cubic NaO3Cl
functional: GGA-PBEsol
lowest zone-centre optic mode frequency (negative when imaginary): 69.43 cm⁻¹
relative permittivity εr (electronic contribution, averaged over directions): 2.428
isotropically averaged refractive index n(λ → ∞): 1.558
birefringence (ne − no): 0.000
observed: electronic permittivity 2.26 (square of refractive index, labelled sodium D line), refractive index 1.5127 (cubic, single crystal, at 656 nm)

WVS4, two-dimensional (2D) nanosheet, +0.8% biaxial strain in its plane
functional: GGA-PBEsol
lowest zone-centre optic mode frequency (negative when imaginary): 146.9 cm⁻¹

hafnium diselenide (HfSe2), two-dimensional (2D) nanosheet
functional: GGA-PBEsol
lowest zone-centre optic mode frequency (negative when imaginary): 95.16 cm⁻¹

hcp nickel (space group #194)
functional: SevenNet-l3i5 (machine-learned potential)
lowest zone-centre optic mode frequency (negative when imaginary): 141.8 cm⁻¹

hexagonal Al2Nb (space group #191)
functional: RPBE
lowest zone-centre optic mode frequency (negative when imaginary): 105.3 cm⁻¹

SnS2, sheet
functional: DFT-LDA
lowest zone-centre optic mode frequency (negative when imaginary): 197.4 cm⁻¹

cubic barium zirconate (space group #221), at 9 GPa
functional: GGA-PBE
lowest zone-centre optic mode frequency (negative when imaginary): 121.1 cm⁻¹

tetragonal PbTiO3 (space group P4mm), +2.4% biaxial strain in the (001) plane, other dimensions held
functional: GGA-PBEsol
lowest zone-centre optic mode frequency (negative when imaginary): 77.35 cm⁻¹
relative permittivity εr (electronic contribution, averaged over directions): 6.974
isotropically averaged refractive index n(λ → ∞): 2.641
birefringence (ne − no): -0.101
observed: unstrained PbTiO3 (P4mm): electronic permittivity 7 (300 K), refractive index 2.6977 (at 589 nm)

tetragonal YCd4SbO4 (space group #123), at 2.5 GPa
functional: GGA-PBE
lowest zone-centre optic mode frequency (negative when imaginary): 32.21 cm⁻¹

trigonal magnesium germanium nitride (MgGeN2) (space group #156), -1.5% uniaxial strain along [0001]
functional: MACE-MPA-0 (machine-learned potential)
lowest zone-centre optic mode frequency (negative when imaginary): 154.2 cm⁻¹

TiMo3 (space group R-3m)
functional: GGA-PBEsol
lowest zone-centre optic mode frequency (negative when imaginary): 183.6 cm⁻¹

L12 Ni3Ge (space group Pm-3m)
functional: PET-OMAD-S (machine-learned potential)
lowest zone-centre optic mode frequency (negative when imaginary): 173.0 cm⁻¹

Bi2FeAlO6 (space group R3)
functional: PET-OMat-S (machine-learned potential)
remark: not the ground state
lowest zone-centre optic mode frequency (negative when imaginary): 82.84 cm⁻¹

monoclinic GeSn5N8 (space group #6)
functional: SevenNet-0 (machine-learned potential)
lowest zone-centre optic mode frequency (negative when imaginary): 55.25 cm⁻¹

PtSe2, sheet, +1% uniaxial strain in its plane, at right angles to a shortest lattice vector, other dimensions held
functional: GFN1-xTB (tight binding)
lowest zone-centre optic mode frequency (negative when imaginary): 145.2 cm⁻¹

trigonal Te (space group P3121), -1.5% biaxial strain in the (10-10) plane
functional: r2SCAN+D4
lowest zone-centre optic mode frequency (negative when imaginary): 87.66 cm⁻¹

hexagonal TiMoN2 (space group #194)
functional: AM05
lowest zone-centre optic mode frequency (negative when imaginary): 132.5 cm⁻¹

orthorhombic InAl5P6 (space group #25)
functional: GFN1-xTB (tight binding)
lowest zone-centre optic mode frequency (negative when imaginary): 58.36 cm⁻¹

tungsten disulfide (WS2), two-dimensional (2D) nanosheet
functional: GGA-PBEsol
lowest zone-centre optic mode frequency (negative when imaginary): 295.3 cm⁻¹

Ge7Si (space group Pmm2), +3% biaxial strain in the (100) plane, other dimensions held
functional: PET-MAD-S 1.6 (machine-learned potential)
lowest zone-centre optic mode frequency (negative when imaginary): 75.50 cm⁻¹

rutile tin dioxide, -1.5% uniaxial strain along [001]
functional: rigid-ion Morse (force field)
lowest zone-centre optic mode frequency (negative when imaginary): 170.4 cm⁻¹

GeBi2Te4, two-dimensional (2D) nanosheet, +2% biaxial strain in its plane
functional: PET-OMat-S (machine-learned potential)
lowest zone-centre optic mode frequency (negative when imaginary): -40.99 cm⁻¹

TiMo2N3 (space group P-6m2)
functional: MACE-MPA-0 (machine-learned potential)
lowest zone-centre optic mode frequency (negative when imaginary): 73.78 cm⁻¹

trigonal Ga6P5As (space group #156), +6.75% shear strain between [0001] and [1-100]
functional: r²SCAN
lowest zone-centre optic mode frequency (negative when imaginary): 46.70 cm⁻¹
relative permittivity εr (electronic contribution, averaged over directions): 9.560
isotropically averaged refractive index n(λ → ∞): 3.092